crystal & symmetry & case & theory & remark & result & experiment \\
\hline
Ba$_2$AgCuAl$_6$ & R$\bar{3}$m & - & r2SCAN meta-GGA & - & density 4.274 g/cm³; mean distance to the nearest neighbour 2.764 Å; lattice constant a 6.713 Å; lattice constant c 18.16 Å; mean distance from the Ag site to its 6 nearest neighbours 2.550 Å & - \\
Fr2CsK3Cl6 & C2/m & - & HSE06 hybrid DFT & - & calculated band gap 5.91 eV & - \\
Na$_2$AuBr & Fm$\bar{3}$m & - & DFT (PBEsol) & doubtful & mean electronic relative permittivity 5.912; long-wavelength refractive index (mean over directions) 2.431 & - \\
MgYScHfO$_6$ & R3 & - & DFT (PBEsol) & - & mean electron effective mass 1.02 electron masses & - \\
KLiPdF$_6$ & P312 & on the lattice of RbLiPdF6 & r2SCAN meta-GGA & - & lowest optical phonon at the zone centre (negative if imaginary) 77.97 cm⁻¹; mean electronic relative permittivity 2.159; long-wavelength refractive index (mean over directions) 1.469; birefringence (extraordinary less ordinary index) -0.072 & - \\
InGa$_3$S$_2$Te$_4$ & P1 & - & r2SCAN meta-GGA & - & hole mass (harmonic mean over directions) 0.465 m_e; highest zone-centre vibration of the computed cell 372.9 cm⁻¹; energy of mixing from Ga2STe2 and In2STe2 in the Cc structure 3.565 meV/atom & - \\
Cr$_8$Al$_3$B & P422 & - & MACE-MPA-0 (machine-learned potential) & - & bulk modulus 152 GPa & - \\
GaAlAs$_2$ & Pmn2$_1$ & - & DFT (PBEsol) & - & formation energy -0.37 eV per atom & - \\
8H-zinc(II) sulfide & - & at 12 GPa & DFT (PBEsol) & doubtful & lattice thermal conductivity across the c axis at 300 K 21.31 W/(m K) & ZnS (wurtzite, P63mc) at ambient pressure: thermal conductivity 27 W/(m K) (in the basal plane) \\
Sr$_2$PtH$_4$ & I4/mmm & - & DFT (PBEsol) & doubtful: the k-mesh, or the interpolation on it, may be too coarse & mean electronic relative permittivity 9.990 & - \\
YHfCu$_4$Al$_2$ & P$\bar{6}$m2 & - & SOGGA11 & - & calculated band gap 0.00 eV & - \\
MgBe$_4$SSe$_4$ & I$\bar{4}$m2 & - & HSE06 hybrid DFT & - & calculated band gap 3.45 eV & - \\